First-principles data

formula  space group  theory  largest zero-frequency second-harmonic coefficient d for co-polarized fields [pm/V]  powder-averaged static SHG coefficient [pm/V]
defect chalcopyrite Ga₂HgS₄  No. 82  r2SCAN, static, by perturbation theory  28.84  21.11
La2Be3B6O15  Cc  r2SCAN, static, by perturbation theory  3.62  1.91
Si₂O₇B₂  No. 5  r2SCAN, static, by perturbation theory  0.96  0.66
YAl₃B₃O₁₂H₃  No. 146  r2SCAN, static, by perturbation theory  2.51  1.74
PON  No. 9  r2SCAN, static, by perturbation theory  3.59  2.16
SnP₂S₆  No. 146  r2SCAN, static, by perturbation theory  25.42  18.60
(PH₄)Cl·3HF  No. 1  r2SCAN, static, by perturbation theory  1.65  0.92
Cd8Te7Se  F-43m  r2SCAN, static, by perturbation theory  75.51  55.27
Zn5Te4Se  P3m1  r2SCAN, static, by perturbation theory  59.22  25.23
TlPS₄  No. 82  r2SCAN, static, by perturbation theory  118.70  86.88
Si₃B₃O₉N  No. 155  r2SCAN, static, by perturbation theory  0.75  0.51
YAB (YAl3(BO3)4)  R32  r2SCAN, static, by perturbation theory  1.84  1.27
Cs₄Te₃SeS₂  No. 2  the static χ⁽²⁾, static, by perturbation theory  0.00  0.00
YBe₂(BO₃)₂(OH)·H₂O  No. 1  r2SCAN, static, by perturbation theory  2.59  1.37